Task: estimate the RPBE at r²SCAN's lattice result for B on C's site in 4H-SiC (space group P63mc) (4H polytype, charge -1, C3v symmetry).
Answer: mean B–Si distance (defect B to 4 Si neighbours) 1.907 Å